CuAu-I ordered InGaAs2 (space group P-4m2), Sn on In's site next to a vacancy of Ga, In and Ga in alternate (001) planes (the real alloy is mostly random), charge -2, atom: As with 1 Ga at 2.47 Å, 1 Sn at 2.59 Å and 1 In at 2.62 Å, 2.3 Å from the defect
functional: r2SCAN ΔSCF
remark: such values missed their lab check; one k-point can split like atoms by about 0.3 eV
core-level As 3d binding-energy shift (relative to the perfect crystal): -0.59 eV
initial-state part of the As 3d shift (relative to the perfect crystal): -0.56 eV
final-state (screening) part of the As 3d shift (relative to the perfect crystal): -0.03 eV

GaAs, gallium–vacancy defect pair (Ga$_{As}$–V$_{As}$), charge -1, atom: As with 4 Ga at 2.43 to 2.47 Å, 4.0 Å from the defect
functional: HSE06 ΔSCF on r2SCAN geometries
remark: such values missed their lab check; one k-point can split like atoms by about 0.3 eV
core-level As 3d binding-energy shift (relative to the perfect crystal): -0.38 eV

Al$_2$O$_3$ on arsenic-terminated (001) In$_{0.5}$Ga$_{0.5}$As, As atom (bonded to 1 Ga at 2.45 Å, 1 Al at 2.59 Å and 1 In at 2.67 Å; 2.3 Å from the defect's centre; 0.8 Å into the In0.5Ga0.5As from the interface) at an As dangling bond (backed by one Al, one Ga and one In) with added OH (charge -2; 0.1 Å into the In0.5Ga0.5As from the interface) in a stack
functional: HSE06 ΔSCF
remark: atoms' shifts narrowly missed their lab check; one small model of the interface; the alloy is an ordered stand-in; the passivant doesn't stay bonded at the defect; the defect has rebonded away from its first site
core-level As 3d binding-energy shift (relative to the same atom without the defect): -1.63 eV